Computed values

monoclinic O9Sb3Y (P21/m) by r²SCAN -> nearest-neighbour Sb–O distance 1.88 Å, nearest-neighbour Y–O distance 2.30 Å
cubic Al2Ca3O12Si3 (Ia-3d), Al(Ca) defect, at the defect's most favorable μ limit by r²SCAN with HSE06 band edges -> defect formation energy at mid-gap 1.06 eV
spinel MgRh2O4 (Fd-3m), (100) surface, ending in half a plane of Mg over 2 O by r²SCAN -> filled surface-state level above E_v 0.10 eV, surface LUMO depth below the bulk conduction band minimum 0.68 eV, direction-averaged surface stress (tensile positive) 2.2 N/m
tungstenite (tungsten disulfide) (P63/mmc), Ru(i) defect by r²SCAN+rVV10 with HSE06 band edges -> ZPL (h⁺ capture at q = -1) 0.82 eV, Franck–Condon relaxation energy on hole trapping by the -1 charge state 0.11 eV, mean phonon energy of the q → q + 1 hole-capture transition with q = -1 43 meV, lower bound on the Huang–Rhys factor S for hole capture in charge state -1 2.6, classical activation barrier to radiationless hole capture at a centre of charge -1 1.12 eV, peak emission energy E_em for hole capture at charge -1 (if radiative) 0.71 eV
L12 NbZn3 (Pm-3m), (110) surface, ending in 2 Zn over NbZn by r²SCAN -> work function φ 4.23 eV
orthorhombic Ba2BiInS5 (Cmc21), La(Ba) defect, 4a position (0, 0.13, 0.37), optimal growth conditions for forming this defect by r²SCAN+rVV10 with HSE06 band edges -> defect formation energy at mid-gap -0.04 eV
zinc-blende indium phosphide, Mo(In) defect by r²SCAN+rVV10 with HSE06 band edges -> (+1/0) level relative to the valence band maximum 1.03 eV, (+1/0) level's depth below the conduction band minimum 0.39 eV, (0/-1) level relative to the valence band maximum 1.39 eV, (0/-1) level's depth below the conduction band minimum 0.02 eV
perovskite GaO3Y (Pnma), V(Y) defect by r²SCAN with HSE06 band edges -> 300 K emission peak width (FWHM) for capture of a CBM electron by the -2 charge state 0.66 eV
Ru2CrGe (Fm-3m), (100) surface, ending in CrGe over 2 Ru, from the bulk band edges by HSE06 -> ionization energy 3.05 eV
zircon-type hafnium silicate, N(i) defect by HSE06 -> zero-phonon line (ZPL) for electron capture at q = 0 4.17 eV, Franck-Condon shift d_FC for capture of an electron by a center of charge 0 1.66 eV, avg. phonon energy (e⁻ capture at q = 0) 80 meV, lower bound to the Huang-Rhys S factor for electron capture at a centre in charge state 0 20.7, classical nonradiative multiphonon (NMP) barrier for electron capture in charge state 0 0.94 eV, PL peak position for radiative electron capture by the 0 charge state 2.50 eV
bixbyite indium oxide (Ia-3), (Mo(In) + Zr(In)) complex by r²SCAN -> E_bind ((Mo(In)-Zr(In))[+4] formed from Mo(In)[+3] + Zr(In)[+1], isolated defects minus complex) -0.90 eV, E_bind ((Mo(In)-Zr(In))[+3] formed from Mo(In)[+2] + Zr(In)[+1], isolated defects minus complex) -0.61 eV, E_bind ((Mo(In)-Zr(In))[+2] formed from Mo(In)[+1] + Zr(In)[+1], isolated defects minus complex) -0.29 eV
α-triphosphorus pentanitride (C2/c), (1 1 0) face, terminated by half a layer of P2N4, with P beneath by r²SCAN -> outward relaxation of surface P atoms relative to the slab center -0.40 Å, outward relaxation of surface N atoms relative to the slab center -0.15 Å